Calculated properties

| compound | space group | functional | low-frequency dielectric constant |
|---|---|---|---|
| BeZnCd4S6 | Cm | r²SCAN | 8.9 |